compound & symmetry & measured & functional & result \\
\hline
CuCdAlTe3 & Cm & - & Boltzmann equation in r2SCAN+rVV10 & relative coherence contribution to the lattice thermal conductivity at 300 K (BTE, r2SCAN) 0.97 %; κ$_{L}$,max/κ$_{L}$,min at 300 K (r2SCAN, BTE) 1.28; 300 K lattice thermal conductivity (LTC) in the lowest-κ direction from r2SCAN Boltzmann transport calculations 4.98 W/mK; mean phonon Γ/ω at 300 K (r2SCAN BTE) 1.45 %; directionally averaged lattice thermal conductivity κ$_{L}$ at 300 K from the r2SCAN phonon BTE 5.53 W/mK; mean phonon thermal conductivity κ$_{ph}$ at 300 K and 20 nm grain size calculated using r2SCAN with van der Waals corrections 1.45 W/mK \\
InGeS3 & P-31m & - & Boltzmann equation in r2SCAN+rVV10 & relative coherence contribution to the lattice thermal conductivity at 300 K (BTE, r2SCAN) 3.05 %; κ$_{L}$,max/κ$_{L}$,min at 300 K (r2SCAN, BTE) 3.77; 300 K lattice thermal conductivity (LTC) in the lowest-κ direction from r2SCAN Boltzmann transport calculations 1.91 W/mK; mean phonon Γ/ω at 300 K (r2SCAN BTE) 2.06 %; directionally averaged lattice thermal conductivity κ$_{L}$ at 300 K from the r2SCAN phonon BTE 5.44 W/mK; mean phonon thermal conductivity κ$_{ph}$ at 300 K and 20 nm grain size calculated using r2SCAN with van der Waals corrections 1.7 W/mK \\
RbSnBi & I-42d & - & Boltzmann equation in r2SCAN & relative coherence contribution to the lattice thermal conductivity at 300 K (BTE, r2SCAN) 20.15 %; κ$_{L}$,max/κ$_{L}$,min at 300 K (r2SCAN, BTE) 1.05; 300 K lattice thermal conductivity (LTC) in the lowest-κ direction from r2SCAN Boltzmann transport calculations 0.28 W/mK; mean phonon Γ/ω at 300 K (r2SCAN BTE) 4.36 %; average lattice thermal conductivity at 300 K (r2SCAN) 0.28 W/mK \\
half-Heusler TiNiSn & F-43m & thermal conductivity 9 W/(m K) (half-Heusler, 298 K, total, approximate) & Boltzmann equation in r2SCAN & relative coherence contribution to the lattice thermal conductivity at 300 K (BTE, r2SCAN) 0.00 %; κ$_{L}$,max/κ$_{L}$,min at 300 K (r2SCAN, BTE) 1.00; 300 K lattice thermal conductivity (LTC) in the lowest-κ direction from r2SCAN Boltzmann transport calculations 17.69 W/mK; mean phonon Γ/ω at 300 K (r2SCAN BTE) 0.60 %; average lattice thermal conductivity at 300 K (r2SCAN) 17.69 W/mK \\
Cs4 Ge1 Sn1 Te8 Zn2 & P$\bar{1}$ & - & Boltzmann equation in r2SCAN+rVV10 & relative coherence contribution to the lattice thermal conductivity at 300 K (BTE, r2SCAN) 44.98 %; κ$_{L}$,max/κ$_{L}$,min at 300 K (r2SCAN, BTE) 1.56; 300 K lattice thermal conductivity (LTC) in the lowest-κ direction from r2SCAN Boltzmann transport calculations 0.20 W/mK; mean phonon Γ/ω at 300 K (r2SCAN BTE) 5.64 %; average κ$_{lat}$ (r2SCAN+vdW, 300 K) 0.27 W/mK \\
Mg3 Mn2 Mo7 N14 O1 Zn3 & P3m1 & - & Boltzmann equation in r2SCAN & relative coherence contribution to the lattice thermal conductivity at 300 K (BTE, r2SCAN) 1.93 %; mean phonon Γ/ω at 300 K (r2SCAN BTE) 1.07 % \\
ZnGa2SnN4 & I-4 & - & Boltzmann equation in r2SCAN & relative coherence contribution to the lattice thermal conductivity at 300 K (BTE, r2SCAN) 0.13 %; κ$_{L}$,max/κ$_{L}$,min at 300 K (r2SCAN, BTE) 1.02; 300 K lattice thermal conductivity (LTC) in the lowest-κ direction from r2SCAN Boltzmann transport calculations 62.96 W/mK; mean phonon Γ/ω at 300 K (r2SCAN BTE) 0.32 %; average lattice thermal conductivity at 300 K (r2SCAN) 63.3 W/mK \\
B4 zinc(II) oxide & - & thermal conductivity 0.54 W/(cm K) (wurtzite, 300 K) & Boltzmann equation in r2SCAN & relative coherence contribution to the lattice thermal conductivity at 300 K (BTE, r2SCAN) 0.19 %; ratio of the largest to the smallest principal lattice thermal conductivity at 300 K calculated with r2SCAN 1.1; minimum over directions of the r2SCAN lattice thermal conductivity (LTC) at 300 K 46.57 W/mK; mean relative phonon linewidth at 300 K (r2SCAN) 0.8 %; directionally averaged lattice thermal conductivity κ$_{L}$ at 300 K from the r2SCAN phonon BTE 48.80 W/mK \\
goethite (iron(III) oxide-hydroxide) & Pnma & - & Boltzmann equation in r2SCAN+rVV10 & relative coherence contribution to the lattice thermal conductivity at 300 K (BTE, r2SCAN) 2.54 %; average frequency-normalised phonon broadening at 300 K from r2SCAN including dispersion interactions 2.1 % \\
Cr1 S3 Si1 & P$\bar{3}$1m & - & Boltzmann equation in r2SCAN+rVV10 & relative coherence contribution to the lattice thermal conductivity at 300 K (BTE, r2SCAN) 0.55 %; mean phonon Γ/ω at 300 K (r2SCAN BTE) 0.40 % \\
S2 Te7 & C2 & - & Boltzmann equation in r2SCAN+rVV10 & relative coherence contribution to the lattice thermal conductivity at 300 K (BTE, r2SCAN) 6.92 %; κ$_{L}$,max/κ$_{L}$,min at 300 K (r2SCAN, BTE) 1.85; 300 K lattice thermal conductivity (LTC) in the lowest-κ direction from r2SCAN Boltzmann transport calculations 0.87 W/mK; mean phonon Γ/ω at 300 K (r2SCAN BTE) 2.56 %; directionally averaged lattice thermal conductivity κ$_{L}$ at 300 K from the r2SCAN phonon BTE 1.17 W/mK \\
ordered Hg$_{0.5}$Cd$_{0.5}$Te & P3m1 & - & Boltzmann equation in r2SCAN & relative coherence contribution to the lattice thermal conductivity at 300 K (BTE, r2SCAN) 5.95 %; κ$_{L}$,max/κ$_{L}$,min at 300 K (r2SCAN, BTE) 1.10; 300 K lattice thermal conductivity (LTC) in the lowest-κ direction from r2SCAN Boltzmann transport calculations 1.04 W/mK; mean phonon Γ/ω at 300 K (r2SCAN BTE) 5.93 %; average lattice thermal conductivity at 300 K (r2SCAN) 1.11 W/mK \\
rocksalt magnesium selenide & Fm$\bar{3}$m & - & Boltzmann equation in r2SCAN+rVV10 & relative coherence contribution to the lattice thermal conductivity at 300 K (BTE, r2SCAN) 0.96 %; κ$_{L}$,max/κ$_{L}$,min at 300 K (r2SCAN, BTE) 1.00; 300 K lattice thermal conductivity (LTC) in the lowest-κ direction from r2SCAN Boltzmann transport calculations 12.15 W/mK; mean phonon Γ/ω at 300 K (r2SCAN BTE) 2.87 %; average κ$_{lat}$ (r2SCAN+vdW, 300 K) 12.2 W/mK \\
3C-carborundum & - & thermal conductivity 4.9 W/(cm K) (β) & Boltzmann equation in r2SCAN & relative coherence contribution to the lattice thermal conductivity at 300 K (BTE, r2SCAN) 1.00 %; κ$_{L}$,max/κ$_{L}$,min at 300 K (r2SCAN, BTE) 1.00; 300 K lattice thermal conductivity (LTC) in the lowest-κ direction from r2SCAN Boltzmann transport calculations 491.53 W/mK; mean relative phonon linewidth at 300 K (r2SCAN) 0.1 %; average lattice thermal conductivity at 300 K (r2SCAN) 491.53 W/mK \\
Sn1 Te3 Zr1 & Pnma & - & Boltzmann equation in r2SCAN+rVV10 & relative coherence contribution to the lattice thermal conductivity at 300 K (BTE, r2SCAN) 8.05 %; κ$_{L}$,max/κ$_{L}$,min at 300 K (r2SCAN, BTE) 4.79; 300 K lattice thermal conductivity (LTC) in the lowest-κ direction from r2SCAN Boltzmann transport calculations 0.46 W/mK; mean phonon Γ/ω at 300 K (r2SCAN BTE) 2.60 %; directionally averaged lattice thermal conductivity κ$_{L}$ at 300 K from the r2SCAN phonon BTE 1.05 W/mK \\
ordered Cd$_{0.8}$Zn$_{0.2}$Te & R3m & - & Boltzmann equation in r2SCAN+rVV10 & relative coherence contribution to the lattice thermal conductivity at 300 K (BTE, r2SCAN) 3.35 %; κ$_{L}$,max/κ$_{L}$,min at 300 K (r2SCAN, BTE) 1.05; 300 K lattice thermal conductivity (LTC) in the lowest-κ direction from r2SCAN Boltzmann transport calculations 3.54 W/mK; mean phonon Γ/ω at 300 K (r2SCAN BTE) 2.33 %; directionally averaged lattice thermal conductivity κ$_{L}$ at 300 K from the r2SCAN phonon BTE 3.66 W/mK \\